DFT results

compound, case, theory, remark, result
interstitial hydrogen in amorphous indium gallium zinc oxide (In:Ga:Zn = 2:2:1), mean of the values at the individual sites, HSE06 hybrid DFT, a learned potential made the glass; not checked against measurements; the RPA puts such levels lower in energy, "transition level below conduction band (+1/-1, counting only the hydride at -1) -0.94 eV"
melt-quenched amorphous InGaZnO4 (quench rate 270 K/ps), "O atom (bonded to 2 Ga and 1 Zn; 2.86 Å from the defect) at an O vacancy holding one H (charge +1; as H on metal; the missing O was bonded to 2 In and 2 Zn; nearest metals Zn at 1.8 Å, Zn at 1.8 Å, In at 2.6 Å, In at 2.7 Å and Ga at 2.8 Å)", HSE06 on r²SCAN geometries, such values missed their lab check; a learned potential made the glass, quadrupole coupling C_Q of ¹⁷O 4.80 MHz
O adatom on Mo(110) precovered with 6.8 O atoms per nm², supercell area of 1.75 nm², optB88-vdW//rev-vdW-DF2, the same calculation in rev-vdW-DF2 missed its lab check on clean surfaces, formation energy (against H2O(g) and H2(g)) -1.51 eV
Ba-doped polar orthorhombic Hf0.5Zr0.5O2 (Pca2₁) with Ba on 9.38% of cation sites and charge-compensating vacancies on 4.69% of O sites, "zero stress, single Zr15Hf14Ba3O61 SQS, single domain, axis 1 ∥ long axis, axis 3 ∥ P (fluorite reference)", r²SCAN+rVV10, not checked against measurements; a more distorted form of the stress-free polar phase is lower, "piezoelectric constant d33 -5.5 pm/V; piezoelectric constant d31 5.4 pm/V; piezoelectric constant d32 -9.9 pm/V; piezoelectric constant d15 -2.1 pm/V; piezoelectric constant d24 3.7 pm/V; piezoelectric constant d33,f of a clamped film (along c) -6.45 pm/V"